First-principles data

| Formula | Space group | System | Method | Result |
|---|---|---|---|---|
| C3 Ti1 V2 | #164 | spin-orbit: if heavy | r2SCAN | r2SCAN logarithmically averaged phonon energy ħω_log, with the spin-orbit coupling correction if any 32.0 meV; intrinsic London penetration depth from r²SCAN, with any correction for spin-orbit coupling 61 nm; coherence length ξ of the defect-free superconductor from r2SCAN, with any correction for spin-orbit interaction 21 nm; relative spread of the superconducting gap over the Fermi surface (r2SCAN, with any SOC correction) 39 %; λ × mean-squared phonon energy from r2SCAN (SOC correction included, if any) 1423 meV² |
| C1 Mo2 Tc1 | #166 | spin-orbit: if heavy | r2SCAN | r2SCAN logarithmically averaged phonon energy ħω_log, with the spin-orbit coupling correction if any 13.7 meV; intrinsic London penetration depth from r²SCAN, with any correction for spin-orbit coupling 54 nm; coherence length ξ of the defect-free superconductor from r2SCAN, with any correction for spin-orbit interaction 15 nm; relative spread of the superconducting gap over the Fermi surface (r2SCAN, with any SOC correction) 28 %; λ × mean-squared phonon energy from r2SCAN (SOC correction included, if any) 571 meV²; thermodynamic critical field μ₀H_c(T = 0 K) 294 mT |
| In1 Ni2 Zn1 | #225 | spin-orbit: if heavy | r2SCAN | r2SCAN logarithmically averaged phonon energy ħω_log, with the spin-orbit coupling correction if any 7.9 meV; twice the first moment of the Eliashberg function α²F(ω) 67 meV² |
| TiAl9 | Cmmm | spin-orbit: if heavy | r2SCAN | r2SCAN logarithmically averaged phonon energy ħω_log, with the spin-orbit coupling correction if any 27.1 meV; intrinsic London penetration depth from r²SCAN, with any correction for spin-orbit coupling 38 nm; coherence length ξ of the defect-free superconductor from r2SCAN, with any correction for spin-orbit interaction 7284 nm; λ × mean-squared phonon energy from r2SCAN (SOC correction included, if any) 322 meV² |
| Cu1 Ni2 Sr2 | #164 | spin-orbit: if heavy | r2SCAN | r2SCAN logarithmically averaged phonon energy ħω_log, with the spin-orbit coupling correction if any 11.2 meV; twice the first moment of the Eliashberg function α²F(ω) 34 meV² |
| Pd3 S2 | #155 | spin-orbit: if heavy | r2SCAN | r2SCAN logarithmically averaged phonon energy ħω_log, with the spin-orbit coupling correction if any 17.1 meV; λ × mean-squared phonon energy from r2SCAN (SOC correction included, if any) 151 meV² |
| ScNb4B6P2 | P-6m2 | spin-orbit: if heavy | r2SCAN | r2SCAN logarithmically averaged phonon energy ħω_log, with the spin-orbit coupling correction if any 36.6 meV; λ × mean-squared phonon energy from r2SCAN (SOC correction included, if any) 585 meV² |
| Al1 Si5 Y3 | #109 | spin-orbit: if heavy | r2SCAN | r2SCAN logarithmically averaged phonon energy ħω_log, with the spin-orbit coupling correction if any 17.0 meV; intrinsic London penetration depth from r²SCAN, with any correction for spin-orbit coupling 68 nm; coherence length ξ of the defect-free superconductor from r2SCAN, with any correction for spin-orbit interaction 67 nm; relative spread of the superconducting gap over the Fermi surface (r2SCAN, with any SOC correction) 17 %; λ × mean-squared phonon energy from r2SCAN (SOC correction included, if any) 469 meV² |